Computed values

## near-interface oxygen vacancy in a-HfO₂/a-InGaZnO₄, 6.4 Å from interface 1 in a-InGaZnO₄, coordinated by 1 Ga, 2 In and 1 Zn
HISS results
remark: one site in one model; a metastable level in HSE06; the glass itself may hold the carrier; the same calculation in HSE06 missed its lab check
transition level above valence band of amorphous InGaZnO4 (+1/0): 2.58 eV